{"formula": "delta′-SrSiO₃", "sg": "P2₁/c, #14", "case": "element: Si", "xc": "r²SCAN-L", "slope of the average ²⁹Si shielding σ vs. volumetric strain [ppm per %]": 0.07, "maximum ²⁹Si NMR span Ω [ppm]": 121}